r2SCAN+U predicts that Mn4Cu3HoO12 in Im-3 has a site moments without 4f moments (Cu) of -0.64 μB, a site moments without 4f moments (Mn) of 2.87 μB and a site moments without 4f moments (O) of -0.10 μB.
DFT (r2SCAN) gives Zn4Au2Sr3 in C2/m a states at Fermi level with spin-orbit coupling of 0.59 per eV per atom.